{"compound": "hydroxylated rutile SnO2(110), with 4.7 terminal OH and 4.7 bridging OH per nm²", "system": "reaction O-H* + WF6 → O-WF5* + HF (first ligand exchange), 1.29 nm² cell", "method": "ωB97M-V//r2SCAN+rVV10", "remark": "r2SCAN+rVV10 missed its lab check on barriers; sensitive to the slab's thickness", "E_a (relative to an intermediate) [eV]": 0.83, "ΔE‡ measured from the infinitely separated reactants [eV]": -0.44, "E_a,rev (from an intermediate) [eV]": 0.85, "max(E_j − E_i) over all states i and later states j of the reaction path, including the desorbed state [eV]": 1.08}
{"compound": "loss of one H atom from adsorbed (CH3)3CNH2 to the Mo(110) surface, leaving (CH3)3CNH* and H*, at an iodine precoverage of 5.3 atoms per nm²", "system": "1.12 nm² cell", "method": "harmonic transition-state theory on r2SCAN+rVV10//rev-vdW-DF2", "remark": "the same calculation in rev-vdW-DF2 missed its lab check on clean surfaces' barriers; the layer rearranges into a higher form than its reference, and a lower one may exist; may be too fast, as any rise to the separated fragments isn't counted", "200 °C forward rate constant, log10(k/s⁻¹)": 3.9, "300 °C forward rate constant, log10(k/s⁻¹)": 5.5, "400 °C forward rate constant, log10(k/s⁻¹)": 6.6}
{"compound": "BiSbTe3", "space_group": "P2/m", "system": "Mo on Sb's site, an ordered alloy", "method": "HSE06", "nearest-neighbor Mo-Te distance (charge state 0) [Å]": 2.84, "molybdenum displacement from the lattice site in the 0 charge state [Å]": 0.22}
{"compound": "CoSi2", "space_group": "Fm-3m", "system": "randomly distributed Ir_Co substitutional defects, 2.9 per 100 lattice sites, or 9% of the Co sites, atoms at rest, averaged over directions", "method": "PBEsol + Kubo-Greenwood", "remark": "the extrapolation to zero broadening is over 20% unsure", "residual resistivity ρ_0 [uOhm cm]": 7.0, "residual resistivity per unit defect concentration [μΩ cm per % of sites]": 2.4}